Computed values

DFT-PBEsol predicts that tetragonal YScGe (I4/mmm) has an enthalpy of formation of -0.80 eV per atom.
PBE+D3(BJ) gives WPBr (P-6m2) an enthalpy of formation of 0.12 eV per atom.
MACE-MPA-0 (machine-learned potential) predicts that CsCl-type RhIn (Pm-3m) has an enthalpy of formation of -0.45 eV per atom.
DFT-PBE gives monoclinic Mg2GeSnO6 (Cc) an enthalpy of formation of -2.00 eV per atom.
Experimentally, GeSb2Te4 (phase not stated) has a formation enthalpy of -92 kJ/mol. DFT-PBEsol gives tetragonal GeSb2Te4 (I-4m2) an enthalpy of formation of -0.01 eV per atom.
revPBE+D3(BJ) gives rhombohedral AgAlSSe (R3m) an enthalpy of formation of -0.52 eV per atom.
DFT-PBE predicts that trigonal Si2CGe (P3m1) has an enthalpy of formation of 0.36 eV per atom.
Measurements on GeS (orthorhombic, Pnma) find a formation enthalpy of -69 kJ/mol, or -0.358 eV/atom. r²SCAN+rVV10 gives GeS (F-43m) an enthalpy of formation of 0.13 eV per atom.